DFT results

1. PbTiAs₂O₈ (C2/m), (010) in-plane biaxial strain of +4.5%, no out-of-plane cell relaxation: r2SCAN meta-GGA (remark: doubtful) hole effective mass (harmonic mean over directions) 2.443 m_e
2. yttrium aluminum oxide (Y₃AlO₆) (R3): AM05 (remark: doubtful) hole effective mass (harmonic mean over directions) 2.157 m_e
3. SnZn₃S₂Se₂ (Cmm2): HLE17 hole effective mass (harmonic mean over directions) 0.907 m_e
4. In₂Ga₄SeS₅ (Cm), strained +3.6% in shear between [010] and [100]: r²SCAN+D3(BJ) hole effective mass (harmonic mean over directions) 0.401 m_e, total energy per atom referenced to zero strain 1.631 meV atom⁻¹, tangential stress 0.607 GPa
5. cadmium lead zinc selenide (CdPb₃Zn₄Se₈) (P3m1), keeping the CdHg₃Zn₄Se₈ lattice: DFT (PBEsol) hole effective mass (harmonic mean over directions) 1.236 m_e
6. C6H8FNS2 (P41): r²SCAN+D3(BJ)-ATM (remark: doubtful) hole effective mass (harmonic mean over directions) 4.070 m_e
7. α-Ga2O3 (R-3c), -2.4% biaxial strain in the (10-10) plane: r2SCAN meta-GGA (remark: doubtful) hole effective mass (harmonic mean over directions) 1.459 m_e
8. potassium niobium sulfide (K₃Nb₂S₁₁) (C2/c): AM05 (remark: doubtful) hole effective mass (harmonic mean over directions) 6.300 m_e
9. Cs₂SrClI₃ (Immm): BEEF-vdW (remark: doubtful) hole effective mass (harmonic mean over directions) 2.026 m_e
10. cesium strontium zinc sulfide (Cs₂SrZn₂S₄) (C2/m): DFT (PBEsol) (remark: doubtful) hole effective mass (harmonic mean over directions) 0.814 m_e
11. sodium silver hafnium telluride (NaAg₃HfTe₄) (P4̄3m): GLLB-SC hole effective mass (harmonic mean over directions) 0.532 m_e
12. C₁₄H₁₂N₂S₄ (P1̄), pressurized to 2 GPa: rVV10 hole effective mass (harmonic mean over directions) 4.000 m_e
13. C14H12F12I2N2 (P-1), at 4 GPa: DFT-LDA (remark: doubtful) hole effective mass (harmonic mean over directions) 2.422 m_e
14. Mn2HgS2Te (Imm2): HLE16 (remark: not the ground state; doubtful) hole effective mass (harmonic mean over directions) 0.446 m_e
15. Ag₂HgZrS₂Te₂ (C2): DFT (PBEsol) hole effective mass (harmonic mean over directions) 0.699 m_e
16. Li3GaN2 (Ia-3): r2SCAN meta-GGA hole effective mass (harmonic mean over directions) 0.716 m_e